DFT results

formula, space group, method, p-type doping limit above the VBM [eV], depth of the n-type pinning level below the bottom of the conduction band [eV]
GeSi8, P21/m, "the study of doping limits (r²SCAN+rVV10, against HSE06's band edges)", -0.76, -0.91